Computed values

According to r2SCAN+rVV10, HCl/SiO$_2$(0001) (α-quartz, 0.7 molecules nm⁻² adsorbed on the clean siloxane-bridged surface) (1.44 nm² cell) (remark: a rebuilt layer, which a real surface needn't reach) has a number of broken back bonds in the cell of 1.
According to DD-RSH-CAM, a substitutional Sn impurity at the Se site ($\mathrm{Sn_{Se}}$) in ZnSe has a zero phonon line (electron capture at charge +1) of 1.74 eV, a relaxation energy (electron capture at charge +1) of 0.54 eV, a mean phonon energy (electron capture at charge +1) of 20 meV, a lower bound on the Huang Rhys factor (electron capture at charge +1) of 27.0, a classical barrier to nonradiative capture (electron capture at charge +1) of 0.65 eV and an emission peak if radiative (electron capture at charge +1) of 1.19 eV.